| Formula | Case | Method | Remark | Result |
|---|---|---|---|---|
| pristine m-HfO₂(1̄11) | ordered monolayer of the phosphonic acid C8H19O3P (R-PO(OH)2 → RPO3H* + H*, R = octyl, H* on a surface anion), Γ = 4.58 molecules nm⁻², 2/cell | BEEF-vdW on rev-vdW-DF2 geometries | not checked against measurements; a proton has passed between the heads, so the equation gives their average form | energy change per molecule on reaction of the gas with the uncoated surface (negative if energy is released) -2.45 eV |
| pristine (100) facet of Cu | ordered monolayer of the phosphonic acid C18H39O3P (R-PO(OH)2 → RPO3H* + ½ H2, R = octadecyl), Γ = 4.51 molecules nm⁻², 2/cell | BEEF-vdW on rev-vdW-DF2 geometries | not checked against measurements | energy change per molecule on reaction of the gas with the uncoated surface (negative if energy is released) -2.43 eV; bare-substrate work function 4.73 eV |
| pristine (0001) facet of Ru | ordered monolayer of the thiol C10H5F17S (R-SH → RS* + ½ H2, R = 1H,1H,2H,2H-perfluorodecyl), Γ = 2.65 molecules nm⁻², 1/cell | BEEF-vdW on rev-vdW-DF2 geometries | not checked against measurements | energy change per molecule on reaction of the gas with the uncoated surface (negative if energy is released) -2.65 eV; bare-substrate work function 5.24 eV |
| pristine (0001) facet of Co | ordered monolayer of the phosphonic acid C11H25O3P (R-PO(OH)2 → RPO3H* + ½ H2, R = undecyl), Γ = 3.17 molecules nm⁻², 1/cell | r2SCAN+rVV10 on rev-vdW-DF2 geometries | not checked against measurements | energy change per molecule on reaction of the gas with the uncoated surface (negative if energy is released) -2.60 eV; bare-substrate work function 5.11 eV |
| hydrogen-terminated silicon (100) 2×1 surface with one hydrogen atom on every dimer atom | ordered monolayer of the alkene C20H40 (Si-H* + R-CH=CH2 → Si-CH2CH2R*, R = octadecyl), Γ = 3.38 molecules nm⁻², 2/cell | optB88-vdW on rev-vdW-DF2 geometries | not checked against measurements | energy change per molecule on reaction of the gas with the uncoated surface (negative if energy is released) -3.53 eV |
| hydroxylated α-Al₂O₃(0001) slab with 15.3 bridging OH per nm² of surface | ordered monolayer of the aminosilane C6H17NSi (O-H* + R-SiMe2(NMe2) → O-SiMe2R* + HNMe2, R = ethyl), Γ = 3.41 molecules nm⁻², 2/cell | optB88-vdW on rev-vdW-DF2 geometries | not checked against measurements | energy change per molecule on reaction of the gas with the uncoated surface (negative if energy is released) 0.06 eV |
| pristine (110) facet of W | ordered monolayer of the phosphonic acid C10H6F17O3P (R-PO(OH)2 → RPO3* + H2, R = 1H,1H,2H,2H-perfluorodecyl), Γ = 2.83 molecules nm⁻², 1/cell | optB88-vdW on rev-vdW-DF2 geometries | not checked against measurements | energy change per molecule on reaction of the gas with the uncoated surface (negative if energy is released) -4.50 eV |
| pristine m-ZrO₂(1̄11) | ordered monolayer of the thiol C6H6S (R-SH → RS* + H*, R = phenyl, H* on a surface anion), Γ = 4.51 molecules nm⁻², 2/cell | optB88-vdW on rev-vdW-DF2 geometries | not checked against measurements; protons moved, so the layer isn't quite the equation's product | energy change per molecule on reaction of the gas with the uncoated surface (negative if energy is released) -1.49 eV |
| pristine (110) facet of Mo | ordered monolayer of the thiol C6H6S (R-SH → RS* + ½ H2, R = phenyl), Γ = 4.77 molecules nm⁻², 2/cell | BEEF-vdW on rev-vdW-DF2 geometries | not checked against measurements | energy change per molecule on reaction of the gas with the uncoated surface (negative if energy is released) -2.37 eV; bare-substrate work function 4.80 eV |
| pristine (111) facet of Ag | ordered monolayer of the thiol C18H38S (R-SH → RS* + ½ H2, R = octadecyl), Γ = 4.63 molecules nm⁻², 1/cell | optB88-vdW on rev-vdW-DF2 geometries | not checked against measurements; without the metal adatoms that real thiolates bind | energy change per molecule on reaction of the gas with the uncoated surface (negative if energy is released) -2.80 eV |
| clean (101) facet of anatase-phase TiO₂ | ordered monolayer of the alcohol C12H26O (R-OH → RO* + H*, R = dodecyl, H* on a surface anion), Γ = 2.58 molecules nm⁻², 1/cell | rev-vdW-DF2 | not checked against measurements; protons moved, so the layer isn't quite the equation's product | energy change per molecule on reaction of the gas with the uncoated surface (negative if energy is released) -1.88 eV; areal reaction energy ΔE/A (uncoated surface and gas as reference, ΔE < 0 favorable) -4.9 eV/nm² |
| bare wurtzite ZnO(10-10) | ordered monolayer of the phosphonic acid C7H9O3P (R-PO(OH)2 → RPO3H* + H*, R = benzyl, H* on a surface anion), Γ = 3.98 molecules nm⁻², 2/cell | optB88-vdW on rev-vdW-DF2 geometries | not checked against measurements; protons moved, so the layer isn't quite the equation's product | energy change per molecule on reaction of the gas with the uncoated surface (negative if energy is released) -3.58 eV |
| pristine (111) facet of Au | ordered monolayer of the thiol C18H38S (R-SH → RS* + ½ H2, R = octadecyl), Γ = 3.92 molecules nm⁻², 2/cell | optB88-vdW on rev-vdW-DF2 geometries | not checked against measurements; without the metal adatoms that real thiolates bind; without the herringbone reconstruction | energy change per molecule on reaction of the gas with the uncoated surface (negative if energy is released) -2.60 eV |
| pristine (111) facet of Ir | ordered monolayer of the carboxylic acid C19H38O2 (R-COOH → RCOO* + ½ H2, R = octadecyl), Γ = 3.93 molecules nm⁻², 1/cell | rev-vdW-DF2 | not checked against measurements; a thicker slab probably binds a little more strongly | energy change per molecule on reaction of the gas with the uncoated surface (negative if energy is released) -2.25 eV; areal reaction energy ΔE/A (uncoated surface and gas as reference, ΔE < 0 favorable) -8.8 eV/nm² |
| pristine (110) facet of Ta | ordered monolayer of the carboxylic acid C13H26O2 (R-COOH → RCOO* + ½ H2, R = dodecyl), Γ = 3.72 molecules nm⁻², 2/cell | optB88-vdW on rev-vdW-DF2 geometries | not checked against measurements; a carboxylate has bent over, and binds through its carbon too | energy change per molecule on reaction of the gas with the uncoated surface (negative if energy is released) -4.65 eV |
| bare monoclinic WO3(001) | ordered monolayer of the phosphonic acid C11H25O3P (R-PO(OH)2 → RPO3H* + H*, R = undecyl, H* on a surface anion), 1.84 molecules per nm², 1 per cell | r2SCAN+rVV10 on rev-vdW-DF2 geometries | not checked against measurements; protons moved, so the layer isn't quite the equation's product | energy change per molecule on reaction of the gas with the uncoated surface (negative if energy is released) -2.86 eV |
| bare AlN(101̄0) surface | ordered monolayer of the thiol C8H18S (R-SH → RS* + H*, R = octyl, H* on a surface anion), Γ = 4.32 molecules nm⁻², 2/cell | rev-vdW-DF2 | not checked against measurements | energy change per molecule on reaction of the gas with the uncoated surface (negative if energy is released) -3.53 eV; areal reaction energy ΔE/A (uncoated surface and gas as reference, ΔE < 0 favorable) -15.3 eV/nm² |
| bare Cu₂O(111) surface | ordered monolayer of the sulfonic acid C10H5F17O3S (R-SO3H → RSO3* + H*, R = 1H,1H,2H,2H-perfluorodecyl, H* on a surface anion), Γ = 1.61 molecules nm⁻², 1/cell | rev-vdW-DF2 | not checked against measurements; a non-stoichiometric surface may be more stable; includes a rearrangement of the surface | energy change per molecule on reaction of the gas with the uncoated surface (negative if energy is released) -2.61 eV; areal reaction energy ΔE/A (uncoated surface and gas as reference, ΔE < 0 favorable) -4.2 eV/nm² |
| bare TiN(100) | ordered monolayer of the carboxylic acid C3H6O2 (R-COOH → RCOO* + ½ H2, R = ethyl), 3.2 molecules per nm², 2 per cell | optB88-vdW on rev-vdW-DF2 geometries | not checked against measurements | energy change per molecule on reaction of the gas with the uncoated surface (negative if energy is released) -2.57 eV |